Sc6AsSe5 (space group #12) was studied in r2SCAN, where its intrinsic coherence length ξ0 equals 1257 nm, its clean-limit London penetration depth (r2SCAN) equals 63 nm, its λ⟨ω²⟩ (r2SCAN) equals 156 meV² and its logarithmic average phonon frequency ω_log in r2SCAN equals 17.5 meV.

Zr8Re (space group R-3) (spin-orbit: if heavy) was studied in Eliashberg theory (on r2SCAN's linear response, with PBEsol's spin-orbit correction), where its intrinsic coherence length ξ0 equals 10 nm, its superconducting gap variation across the Fermi surface (r2SCAN, SOC-corrected where applicable) equals 22 % and its electron–phonon coupling constant times mean square phonon energy (r2SCAN, including any spin–orbit correction) equals 220 meV².

Within Eliashberg theory (on r2SCAN's linear response, with PBEsol's spin-orbit correction), HfNb4Mo (space group P-3m1) (spin-orbit: if heavy) is found to have an intrinsic coherence length ξ0 of 17 nm, a superconducting gap variation across the Fermi surface (r2SCAN, SOC-corrected where applicable) of 24 % and an electron–phonon coupling constant times mean square phonon energy (r2SCAN, including any spin–orbit correction) of 308 meV².

Within Eliashberg theory (on r2SCAN's linear response, with PBEsol's spin-orbit correction), SnNb2Ta (space group #115) is found to have an intrinsic coherence length ξ0 of 5 nm, an electron–phonon coupling constant times mean square phonon energy (r2SCAN, including any spin–orbit correction) of 356 meV² and an Allen-Dynes logarithmic average frequency ωln (r2SCAN, any SOC correction included) of 11.5 meV.

Nb8AuIn (space group Cmmm) (spin-orbit: if heavy) was studied in Eliashberg theory (on r2SCAN's linear response, with PBEsol's spin-orbit correction), where its intrinsic coherence length ξ0 equals 27 nm, its superconducting gap variation across the Fermi surface (r2SCAN, SOC-corrected where applicable) equals 38 % and its electron–phonon coupling constant times mean square phonon energy (r2SCAN, including any spin–orbit correction) equals 244 meV².

Within Eliashberg theory (on r2SCAN's linear response, with PBEsol's spin-orbit correction), MoNb4Ti2Hf (space group #166) (spin-orbit: if heavy) is found to have an intrinsic coherence length ξ0 of 9 nm, a superconducting gap variation across the Fermi surface (r2SCAN, SOC-corrected where applicable) of 22 % and an electron–phonon coupling constant times mean square phonon energy (r2SCAN, including any spin–orbit correction) of 384 meV².

Within Eliashberg theory (on r2SCAN's linear response, with PBEsol's spin-orbit correction), TcNb5Hf2 (space group #25) (spin-orbit: if heavy) is found to have an intrinsic coherence length ξ0 of 31 nm, a superconducting gap variation across the Fermi surface (r2SCAN, SOC-corrected where applicable) of 51 % and an electron–phonon coupling constant times mean square phonon energy (r2SCAN, including any spin–orbit correction) of 255 meV².

Within Eliashberg theory (on r2SCAN's linear response, with PBEsol's spin-orbit correction), Nb8Ta4Hf2Sc (space group #87) (spin-orbit: if heavy) is found to have an intrinsic coherence length ξ0 of 9 nm, a superconducting gap variation across the Fermi surface (r2SCAN, SOC-corrected where applicable) of 23 % and an electron–phonon coupling constant times mean square phonon energy (r2SCAN, including any spin–orbit correction) of 296 meV².

CrSi2-type tantalum digermanide (spin-orbit: if heavy) was studied in Eliashberg theory (on r2SCAN's linear response, with PBEsol's spin-orbit correction), where its intrinsic coherence length ξ0 equals 170 nm, its superconducting gap variation across the Fermi surface (r2SCAN, SOC-corrected where applicable) equals 25 % and its electron–phonon coupling constant times mean square phonon energy (r2SCAN, including any spin–orbit correction) equals 192 meV².